Simulation summary

## InP(110) surface carrying 1.4 adsorbed nitrogen atoms per nm², with no adsorbates beforehand, reaction N(g) → N(surface), 1.47 nm² cell
r²SCAN+rVV10 results
remark: this method missed its lab check on metals; a rebuilt layer, which a real surface needn't reach; this coverage is unstable against its neighbours, or a lower structure was missed
mean ΔE_rxn from zero up to this coverage: -4.19 eV

## bare Ru(10-10) following fluorine adsorption, 1.1 × 10¹⁴ cm⁻² F added, reaction HF(g) → F(surface) + 1/2 H2(g), 0.92 nm² cell
r²SCAN+rVV10 results
remark: this method missed its lab check; r2SCAN+rVV10's magnetism here may be an artefact
mean ΔE_rxn from zero up to this coverage: -0.75 eV

## initially bare Si(111), with adatoms and rest atoms (2×2), after adsorbing 7.8 I per nm², reaction 1/2 I2(g) → I(surface), 1.53 nm² cell
HSE06//r²SCAN+rVV10 results
remark: r2SCAN+rVV10 missed its lab check on metals; a rebuilt layer, which a real surface needn't reach
mean ΔE_rxn from zero up to this coverage: -1.46 eV
mean energy change of the reaction on going from 5.2 nm⁻² to this coverage: -0.86 eV

## Ge(111), with one H on each top Ge atom, after adsorbing 2.4 O per nm², reaction O(g) → O(surface), 1.25 nm² cell
HSE06//r²SCAN+rVV10 results
remark: r2SCAN+rVV10 missed its lab check on metals
mean ΔE_rxn from zero up to this coverage: -5.21 eV